Simulation summary

crystal & space group & system & functional & result \\
\hline
AlInP₂ & I4̄2d & -1.5% biaxial strain in the (001) plane & MS-PBEl & cell volume per atom 22.9 Å^3/atom \\
WZnCa₂O₆ & I4/m & - & HLE16 & average ε∞ 4.264; n_avg (long-wavelength limit, mean over directions) 2.065 \\